Computed values

With r2SCAN, we obtain for a defect pair of a Si vacancy and a S dopant on a C site in 4H-silicon carbide (C_h–Si_k site pair, total magnetization 2 μ_B (q = 0) and 1 μ_B (q = -1)) (remark: the spin is unsure; from an extrapolated curve; such barriers missed their lab check, and real ones can be far lower) a classical barrier for hole capture at charge state -1 (configuration-coordinate diagram) of 1.66 eV.
With DD-r2SCAN, we obtain for a defect pair of a Ga vacancy and a Mg dopant on a Ga site in β-gallium oxide (Ga sites with 4 O ligands, mean bond length 1.84 Å, and 6 O ligands, mean bond length 2.00 Å, net spin moment 2 μB when the charge is -2 and 1 μB when it is -3, metastable geometry at charge -3) (remark: the pair isn't bound at some charges; its two charges lie on unlike sites; such barriers missed their lab check, and real ones can be far lower) a classical electron capture barrier at charge -2 from the configuration coordinate diagram of 0.09 eV and a Marcus barrier for electron capture in charge state -2 of 0.09 eV.
Calculations on a Hg dopant on a Ti site in antiferrodistortive strontium titanate (total magnetization (μB): 1 for q = -1, 0 for q = -2) with HISS (remark: one charge is never the lowest (negative U); the carrier changes its orbital on the way; depends on the cell's size; may include a distortion of the host itself; such barriers missed their lab check, and real ones can be far lower) yield a classical electron capture barrier at charge -1 from the configuration coordinate diagram of 0.48 eV, a Marcus barrier for electron capture in charge state -1 of 0.51 eV and a Marcus barrier for hole capture in charge state -2 of 0.00 eV.
With DD-r2SCAN, we obtain for a defect pair of a C dopant on a Si site and an Al dopant on a Si site in beta-silicon nitride (space group P63/m) (net magnetization 1 μB (q = 0), 0 μB (q = -1), metastable geometry for q = 0) (remark: from an extrapolated curve; such barriers missed their lab check, and real ones can be far lower) a classical barrier for hole capture at charge state -1 (configuration-coordinate diagram) of 0.12 eV.
Calculations on a defect pair of a Ge dopant on a Ga site and a Fe dopant on a Ga site in wurtzite gallium nitride (space group P63mc) (total magnetization (μB): 5 for q = +1, 4 for q = 0) with HISS (remark: such barriers missed their lab check, and real ones can be far lower) yield a classical electron capture barrier at charge +1 from the configuration coordinate diagram of 0.69 eV, a Marcus barrier for electron capture in charge state +1 of 0.59 eV, a classical barrier for hole capture at charge state 0 (configuration-coordinate diagram) of 1.05 eV and a Marcus barrier for hole capture in charge state 0 of 1.06 eV.
Calculations on a Pb dopant on a Zn site in B4 zinc oxide (total magnetization (μB): 1 for q = +1, 0 for q = 0) with r2SCAN (remark: such barriers missed their lab check, and real ones can be far lower) yield a classical electron capture barrier at charge +1 from the configuration coordinate diagram of 0.00 eV, a Marcus barrier for electron capture in charge state +1 of 0.00 eV, a classical barrier for hole capture at charge state 0 (configuration-coordinate diagram) of 0.00 eV and a Marcus barrier for hole capture in charge state 0 of 0.00 eV.
With r2SCAN, we obtain for Ir on Ti's site in rutile TiO2 (space group P42/mnm) (net spin 2 μB at charge +3 and 3 μB at charge +2) (remark: the spin is unsure; the carrier changes its orbital on the way; depends on the cell's size; such barriers missed their lab check, and real ones can be far lower) a classical electron capture barrier at charge +3 from the configuration coordinate diagram of 1.10 eV.
Calculations on a B vacancy in hexagonal boron nitride (net magnetization 1 μB (q = -2), 0 μB (q = -3), metastable geometry for q = -3) with DD-r2SCAN (remark: an unsure charge correction; such barriers missed their lab check, and real ones can be far lower) yield a classical electron capture barrier at charge -2 from the configuration coordinate diagram of 0.26 eV and a Marcus barrier for electron capture in charge state -2 of 0.12 eV.
Calculations on the Fe interstitial in monoclinic hafnium oxide (space group P21/c) (total magnetization (μB): 4 for q = +2, 3 for q = +1) with HSE06 (remark: such barriers missed their lab check, and real ones can be far lower) yield a classical electron capture barrier at charge +2 from the configuration coordinate diagram of 0.53 eV and a Marcus barrier for electron capture in charge state +2 of 0.47 eV.
With r2SCAN, we obtain for a vacancy of In next to interstitial H in InGaZnO4 (space group P2/m) (with its cations ordered, on the In site with 6 O neighbours at a mean 2.19 Å, net spin 1 μB at charge +1 and 0 μB at charge 0) (remark: one charge is never the lowest (negative U); the spin is unsure; such barriers missed their lab check, and real ones can be far lower) a classical electron capture barrier at charge +1 from the configuration coordinate diagram of 0.00 eV.
Calculations on a Bi dopant on an In site in ZB indium phosphide (total magnetization (μB): 1 for q = +1, 0 for q = 0) with r2SCAN (remark: such barriers missed their lab check, and real ones can be far lower) yield a classical electron capture barrier at charge +1 from the configuration coordinate diagram of 0.24 eV, a Marcus barrier for electron capture in charge state +1 of 0.27 eV, a classical barrier for hole capture at charge state 0 (configuration-coordinate diagram) of 0.29 eV and a Marcus barrier for hole capture in charge state 0 of 0.24 eV.
With HISS, we obtain for a C dopant on an O site in sapphire (alumina) (net magnetization 0 μB (q = +6), 1 μB (q = +5), metastable geometry for q = +6) (remark: it has rearranged away from the named sites; one charge is never the lowest (negative U); the same atoms are lower as another defect; an unsure charge correction; such barriers missed their lab check, and real ones can be far lower) a classical barrier for hole capture at charge state +5 (configuration-coordinate diagram) of 0.11 eV and a Marcus barrier for hole capture in charge state +5 of 0.09 eV.
With r2SCAN, we obtain for a Se dopant on an O site in c-indium oxide (total magnetization (μB): 1 for q = +1, 0 for q = 0) (remark: one charge is never the lowest (negative U); such barriers missed their lab check, and real ones can be far lower) a classical electron capture barrier at charge +1 from the configuration coordinate diagram of 0.00 eV and a Marcus barrier for electron capture in charge state +1 of 0.00 eV.
With HSE06, we obtain for a Cu dopant on a Sn site in rutile tin dioxide (net magnetization 4 μB (q = +1), 3 μB (q = 0), metastable geometry for q = 0) (remark: the spin is unsure; such barriers missed their lab check, and real ones can be far lower) a classical barrier for hole capture at charge state 0 (configuration-coordinate diagram) of 0.09 eV.
Calculations on a defect pair of an Al vacancy and a Ca dopant on an Al site in wurtzite aluminum nitride (total magnetization (μB): 1 for q = +1, 0 for q = 0) with HSE06 (remark: the same atoms are lower as another defect; the carrier moves to other atoms on the way, and a lower barrier may exist; such barriers missed their lab check, and real ones can be far lower) yield a classical barrier for hole capture at charge state 0 (configuration-coordinate diagram) of 0.43 eV and a Marcus barrier for hole capture in charge state 0 of 0.14 eV.
With r2SCAN, we obtain for a defect pair of a Si vacancy and a Sn dopant on a Si site in α-quartz silica (space group P3221) (total magnetization (μB): 0 for q = -2, 1 for q = -3) (remark: the same atoms are lower as another defect; a lower electronic state was found; it has rearranged away from the named sites; one charge is never the lowest (negative U); an unsure charge correction; one vibration describes it poorly; such barriers missed their lab check, and real ones can be far lower) a classical electron capture barrier at charge -2 from the configuration coordinate diagram of 1.56 eV.